DFT results

PET-OMat-S (machine-learned potential) gives tetragonal Co1 Cu1 Mg14 O16 [P4/mmm, tetragonal] (biaxially strained by -3% in the (001) plane) an average volume per atom of 9 Å3/atom. PBEsol gives L10-ordered MnGa (non-spin-polarized) an average volume per atom of 12 Å3/atom.